Computed values

Q: What does LAK on r2SCAN geometries give for an O atom (neighbours Ga at 1.84 Å (which has 4 O), Ga at 1.89 Å (3 O), In at 2.13 Å (6 O); 3.03 Å from the defect) at an O vacancy (charge +1; the missing O was bonded to 1 In and 2 Ga; nearest metals Ga at 1.8 Å, Ga at 2.0 Å, In at 3.1 Å, Ga at 3.2 Å and Zn at 3.3 Å) in amorphous indium gallium zinc oxide with an atomic ratio of In:Ga:Zn = 1:4:1 (remark: not checked against measurements; a learned potential made the glass; this form is never the stable one in HSE06)?
A: The isotropic ¹⁷O hyperfine coupling is -67.7 MHz, the principal ¹⁷O hyperfine value (smallest in size) is -55.5 MHz, the principal ¹⁷O hyperfine value (middle in size) is -55.7 MHz and the principal ¹⁷O hyperfine value (largest in size) is -92.1 MHz.

Task: estimate the ωB97M-V//ωB97X-D3(BJ) result for the gas-phase dissociation BMe2(SMe)⁺ → BMe2⁺ + SMe (remark: not checked against measurements).
Answer: dissociation energy at 0 K 1.51 eV

Q: What does scalar-relativistic r2SCAN give for an isolated pair of neutral Ni and Zn atoms (lowest electronic state found, the interaction energy over the bare nuclei's repulsion) (remark: not checked against measurements)?
A: The screening function (1.2 Å apart) is 0.00337, the screening function (1.3 Å apart) is 0.00224, the screening function (1.4 Å apart) is 0.00146, the screening function (1.5 Å apart) is 0.000931, the screening function (1.6 Å apart) is 0.000574 and the screening function (1.8 Å apart) is 0.000155.

Q: What does hybrid DFT (HSE06) give for Mn on a lattice site (MnSi) in elemental silicon (minimum-energy configuration at every charge state)?
A: The transition level above the valence band top at a hydrostatic volume change of -1.5% (+1/0) is 0.277 eV, the transition level above the valence band top at a hydrostatic volume change of +1.5% (+1/0) is 0.290 eV, the transition level above the valence band top at +2% biaxial strain in the (001) plane in the most favourable orientation (+1/0) is 0.056 eV and the transition level above the valence band top at -1% strain under uniaxial stress along [110] in the most favourable orientation (+1/0) is 0.165 eV.

Task: estimate the DFT (r2SCAN) result for a Ga atom (bonded to 4 O; 3.61 Å from the defect) at interstitial H (charge -1; as a hydroxyl; nearest metals Zn at 2.4 Å, Ga at 2.5 Å, Ga at 2.7 Å, Zn at 2.9 Å and Zn at 2.9 Å) in InGaZnO4 in the amorphous state (remark: not checked against measurements; a learned potential made the glass; it may ionize in a larger cell; metals trap two of the electrons, and in HSE06 such forms are almost never as stable as charge +1; without the cell's charged background, about 0.2 eV higher per unit of positive charge; with the core hole its sign may differ).
Answer: initial-state Ga 1s binding-energy shift (relative to its element's mean in the defect-free film) -0.11 eV and initial-state Ga 1s binding-energy shift (relative to the same atom without the defect) -0.06 eV

Q: What does a collision-limit estimate on ωB97M(2)//PBE0-D3(BJ) give for the gas-phase reaction Al(CF3)3 → Al(CF3)2 + CF3 (remark: not checked against measurements)?
A: The log10 of an upper bound on the high-pressure rate constant in s⁻¹ (200 °C) is -15.2, the log10 of an upper bound on the high-pressure rate constant in s⁻¹ (300 °C) is -9.1 and the log10 of an upper bound on the high-pressure rate constant in s⁻¹ (400 °C) is -4.8.

Task: estimate the r2SCAN-D4//ωB97X-D3(BJ) result for dissociative ionization of gaseous TaCl4(O2CH) into TaCl3(O2CH) + Cl⁺ + 2 e⁻ by electron impact (remark: not checked against measurements).
Answer: thermochemical threshold energy at 0 K 17.04 eV

Q: What does HSE06 on r2SCAN+rVV10 geometries give for antipolar orthorhombic (Pbca) HfO2 with In on 12.5% of the cation sites and Nb on 12.5% of the cation sites (stress-free, one quasi-random Hf24In4Nb4O64 cell) (remark: not checked against measurements)?
A: The highest filled level relative to the polar Pca21 phase's (aligned at the anions) is -0.03 eV and the lowest empty level relative to the polar Pca21 phase's (aligned at the anions) is -0.11 eV.